GGA-PBEsol predicts that LiMgIn [Pmma] has a mass per unit volume of 3.95 g/cm³ and a density of states at the Fermi energy of 0.31 per eV per atom.